Calculated properties

compound; symmetry; system; method; remark; surface energy [J/m²]
(001)-oriented tetragonal Zr8Si surface; I4/mmm; 8.4 Å film; rMS-RPBEl; doubtful: it includes the strain energy of another functional's geometry; 1.6
(100)-oriented tetragonal Ag4Au5 surface; I4/mmm; 4.3 Å film; EAM (force field); -; 1.2
Zr2Ag3; P4/nmm; (100) surface, 7.0 Å film; r²SCAN; -; 1.7
(100)-oriented tetragonal NbZr4N4 surface; I4/m; 3.5 Å film; r2SCAN+D3(BJ)+SOC; doubtful: it includes the strain energy of another functional's geometry; 2.5
(100)-oriented tetragonal ZrLaSi surface; P4/nmm; 8.5 Å film; AM05; doubtful: it includes the strain energy of another functional's geometry; 1.4
(110)-oriented tetragonal TaNiO4 surface; I4_1md; 9.3 Å film; r2SCAN+rVV10; doubtful: it includes the strain energy of another functional's geometry; 1.3
(100)-oriented orthorhombic CoLa3 surface; Pnma; 10.4 Å film; SevenNet-l3i5 (machine-learned potential); -; 0.6
(11-20)-oriented rhombohedral Y3N2 surface; R-3m; 5.2 Å film; GGA-PBEsol; -; 1.6
Ba2AlSiP; P21/m; (010) surface, 17.3 Å film; GGA-PBEsol; -; 0.7
(001)-oriented orthorhombic MoTaB surface; Cmcm; 4.7 Å film; BEEF-vdW; doubtful: it includes the strain energy of another functional's geometry; 3.7
(11-20)-oriented rhombohedral ordered PbSe0.4Te0.6 surface; R-3m; 8.9 Å film; PET-MAD-S 1.6 (machine-learned potential); -; 0.3
(11-20)-oriented hexagonal V4N2PAs surface; P-6m2; 6.0 Å film; r²SCAN; -; 1.7
(010)-oriented orthorhombic W2Ta3C5 surface; Immm; 8.8 Å film; r²SCAN; -; 1.3
(100)-oriented tetragonal Pt2CoZr surface; I4/mmm; 5.8 Å film; r2SCAN+rVV10; -; 2.7
Ca2Mg5Y; I4/mmm; (100) surface, 5.3 Å film; r2SCAN+D3(BJ)-ATM; -; 0.8
BaFeTeO6; P312; (11-20) surface, 5.1 Å film; GGA-PBEsol; -; 0.8